Computed values

Calculations on a Si–Si defect pair (Si$_{\mathrm{Ga}}$–Si$_{\mathrm{In}}$) in CuAu-type InGaAs$_{2}$ (an ordered alloy) with HSE (remark: Si_Ga–Si_In(+2) can rearrange into a lower defect; shallow levels aren't counted) yield an energetically favoured charge state throughout the gap of 2 e.
Calculations on a Sb–Sn defect pair (Sb$_{\mathrm{Ge}}$–Sn$_{\mathrm{Ge}}$) in Ge with HSE (remark: shallow levels aren't counted) yield an energetically favoured charge state throughout the gap of 1 e.
With HSE, we obtain for Ga incorporated on the Al sublattice (Ga$_{\mathrm{Al}}$) in Al1 N1 (remark: shallow levels aren't counted) an energetically favoured charge state throughout the gap of 0 e.
With HSE, we obtain for Si on Ge's site next to Si on Ge's site in alpha-quartz GeO2 in P3121 (remark: shallow levels aren't counted) an energetically favoured charge state throughout the gap of 0 e.
With HSE, we obtain for S incorporated on the As sublattice (S$_{\mathrm{As}}$) in As1 Ga1 (remark: shallow levels aren't counted) an energetically favoured charge state throughout the gap of 1 e.
With HSE, we obtain for a Zr–H defect pair (Zr$_{\mathrm{In}}$–H$_{\mathrm{i}}$) in c-In$_{2}$O$_{3}$ (remark: shallow levels aren't counted) an energetically favoured charge state throughout the gap of 2 e.
With HSE, we obtain for a Be–Si defect pair (Be$_{\mathrm{B}}$–Si$_{\mathrm{B}}$) in cubic BAs (remark: shallow levels aren't counted) an energetically favoured charge state throughout the gap of 0 e.
With HSE, we obtain for a K–Na defect pair (K$_{\mathrm{Sn}}$–Na$_{\mathrm{Sn}}$) in α-SnO in P4/nmm, No. 129 (remark: shallow levels aren't counted) an energetically favoured charge state throughout the gap of -2 e.